r²SCAN ΔSCF on r²SCAN+rVV10 geometries run on dried amorphous SiO2, with strained, exposed Si and 1.4 free OH per nm², Si atom (in C3H7Cl2Si; bonded to C and 2 Cl, and to O of the surface) of reacted Si(nPr)Cl3 (split into C3H7Cl2Si (on O) and Cl (on Si)), coverage 0.69 per nm² (remark: its lab check passed, but had no case like this; one small patch, and a learned potential made the glass; the surface is metastable, as it has a lower form; other products may be lower) finished: Si 2p3/2 core ionization energy (relative to the vacuum level of the surface with no adsorbate, calibrated using one experimental peak) = 108.34 eV, Si 2p3/2 relative binding energy (substrate line set to zero) = -0.47 eV, Si 2p3/2 BE shift from the substrate line (initial-state part only) = -0.07 eV, final-state contribution to the Si 2p3/2 core-level shift relative to the substrate peak = -0.40 eV
r²SCAN ΔSCF on r²SCAN+rVV10 geometries run on Si(111) with a full monolayer of H, one bound to each top Si atom, Si atom (in C3H9Si; bonded to 3 C, and to Si of the surface) of the adsorbed product of the step Si-H* + SiMe3(NMe2) → Si-SiMe3* + HNMe2, areal coverage of 0.87 per square nanometer (remark: its lab check passed, but had no case like this; the product may have lower forms) finished: Si 2p3/2 core ionization energy (relative to the vacuum level of the surface with no adsorbate, calibrated using one experimental peak) = 104.56 eV, Si 2p3/2 relative binding energy (substrate line set to zero) = 0.57 eV, Si 2p3/2 BE shift from the substrate line (initial-state part only) = -0.39 eV, final-state contribution to the Si 2p3/2 core-level shift relative to the substrate peak = 0.96 eV
r²SCAN ΔSCF on r²SCAN+rVV10 geometries run on bare C54-TiSi2(001), Si atom (in H7NSi3; bonded to 2 H and N, and to Si and Ti of the surface) of reacted trisilylamine (split into H8NSi3 (on Si and Ti) and H (on Si and Ti)), coverage 0.64 per nm² (remark: its lab check passed, but had no case like this; the thin slab distorts; the surface is metastable, as it has a lower form; other products may be lower) finished: binding energy Eb of the silicon 2p3/2 level with respect to the Fermi energy after calibration to one experimental line = 100.63 eV, Si 2p3/2 relative binding energy (substrate line set to zero) = 1.66 eV, Si 2p3/2 BE shift from the substrate line (initial-state part only) = 1.00 eV, final-state contribution to the Si 2p3/2 core-level shift relative to the substrate peak = 0.66 eV
HSE06 ΔSCF on r²SCAN+rVV10 geometries run on hydroxylated monoclinic HfO₂ (1̄11) facet with 2.3 terminal OH and 2.3 μ-OH groups per nm², Si atom (bonded to H and 3 C) of intact adsorbed SiHMe3, areal coverage of 0.76 per square nanometer (remark: its lab check passed, but had no case like this) finished: Si 2p3/2 core ionization energy (relative to the vacuum level of the surface with no adsorbate, calibrated using one experimental peak) = 105.83 eV
RPBE ΔSCF on r²SCAN+rVV10 geometries run on clean NiAl(110), Si atom (in Cl3Si; bonded to 3 Cl, and to Ni of the surface) of reacted SiCl4 (split into Cl3Si (on Al and Ni) and Cl (on Al and Ni)), areal coverage of 1.08 per square nanometer (remark: its lab check passed, but had no case like this; other products may be lower) finished: binding energy Eb of the silicon 2p3/2 level with respect to the Fermi energy after calibration to one experimental line = 101.54 eV
r²SCAN ΔSCF on r²SCAN+rVV10 geometries run on amorphous Si₃N₄ bearing 4.3 NH₂ groups and 4.3 NH groups per square nanometer, Si atom (bonded to 2 H and I, and to N of the surface) of intact adsorbed SiH2I2, areal coverage of 0.86 per square nanometer (remark: its lab check passed, but had no case like this; one small patch, and a learned potential made the glass; the surface is metastable, as it has a lower form; partly dissociated, with a bond stretched by over 18%) finished: Si 2p3/2 core ionization energy (relative to the vacuum level of the surface with no adsorbate, calibrated using one experimental peak) = 105.17 eV, Si 2p3/2 relative binding energy (substrate line set to zero) = -0.06 eV, Si 2p3/2 BE shift from the substrate line (initial-state part only) = 0.12 eV, final-state contribution to the Si 2p3/2 core-level shift relative to the substrate peak = -0.18 eV
RPBE ΔSCF on r²SCAN+rVV10 geometries run on uncovered (111) face of CoSi₂ with a terminal silicon–cobalt–silicon trilayer, surface Si atom (bonded to 3 Co and Si, and to N of the adsorbate; 1.4 Å below the adsorbate-free surface's top heavy atom) beside adsorbed atomic N, areal coverage of 0.91 per square nanometer (remark: its lab check passed, but had no case like this; a bond of the surface opens) finished: binding energy Eb of the silicon 2p3/2 level with respect to the Fermi energy after calibration to one experimental line = 99.82 eV, Si 2p3/2 relative binding energy (substrate line set to zero) = 0.32 eV
PBEsol ΔSCF on r²SCAN+rVV10 geometries run on clean (010)-oriented NiSi surface (Pnma convention, b shorter than a and c), surface Si atom (bonded to 4 Ni and Si, and to Cr of the adsorbate; 0.2 Å above the adsorbate-free surface's top heavy atom) beside reacted Cr(CO)6 (split into C5CrO5 (on Ni and Si) and CO (on Ni)), areal coverage of 0.89 per square nanometer (remark: its lab check passed, but had no case like this; the thin slab distorts; the surface is metastable, as it has a lower form; other products may be lower) finished: binding energy Eb of the silicon 2p3/2 level with respect to the Fermi energy after calibration to one experimental line = 99.72 eV, Si 2p3/2 relative binding energy (substrate line set to zero) = -0.04 eV